formula; functional; nearest-neighbor Mo distance at the lowest-energy site [Å]; adatom z coordinate at its ground-state site, with the clean surface's topmost atom at z = 0 [Å]; Bader charge in the most favourable adsorption site [e]; adatom spin moment magnitude (Hirshfeld) at the preferred adsorption site [Bohr magnetons]
isolated Ni adatom on Mo(110) under 3% biaxial compressive strain; r2SCAN+rVV10; 2.38; 1.80; -0.37; 0.00